revTPSS predicts that RuCo2Pt2Si10 (I4mm) (at 12 GPa) has a density of states within about 0.4 eV of the Fermi energy of 0.270 states/eV per atom.
GGA-PBE predicts that RbOs2O6 β-pyrochlore (+3% strain along the [001] axis, no transverse cell relaxation) has a density of states within about 0.4 eV of the Fermi energy of 0.625 states/eV per atom.
r²SCAN predicts that Ti2CN (P3m1, no. 156) has a density of states within about 0.4 eV of the Fermi energy of 0.295 states/eV per atom and a ΔE relative to the P-3m1 configuration of -12.09 meV per atom.
LDA gives Ag2ZnIn2S5 (P3m1, no. 156) ((0001) plane strained biaxially by +4.5%) a density of states within about 0.4 eV of the Fermi energy of 0.367 states/eV per atom.
GGA-PBEsol gives ZrRuCo5Ge6 (Cmm2, no. 35) a density of states within about 0.4 eV of the Fermi energy of 0.734 states/eV per atom.
r²SCAN predicts that WTiC (Pna21, no. 33) ((001) plane strained biaxially by +1.5%) has a density of states within about 0.4 eV of the Fermi energy of 0.408 states/eV per atom.
PBEsol+D3(BJ) gives Sn2Si4C5Ge (P3m1, no. 156) a density of states within about 0.4 eV of the Fermi energy of 0.131 states/eV per atom.
MS2 predicts that W2Mo2Ge3Si5 (Pm) has a density of states within about 0.4 eV of the Fermi energy of 0.142 states/eV per atom.
GGA-PBEsol gives Ta5MoC6 (C2/m, no. 12) a density of states within about 0.4 eV of the Fermi energy of 0.345 states/eV per atom.
GGA-PBEsol predicts that GeSSe (Imma, no. 74) has a density of states within about 0.4 eV of the Fermi energy of 0.257 states/eV per atom.
PBE+D3(BJ) predicts that HfVS4 (P-3m1, no. 164) ((0001) plane strained biaxially by -2%) has a density of states within about 0.4 eV of the Fermi energy of 0.386 states/eV per atom, a spin polarization near the Fermi level of 52.29 %, a largest atomic spin magnetic moment of 1.035 Bohr magnetons and a mean in-plane normal stress in the tension-positive convention of -3.470 GPa.
r2SCAN+SOC predicts that SrMg2 (P63/mmc, no. 194) has a density of states within about 0.4 eV of the Fermi energy of 0.659 states/eV per atom.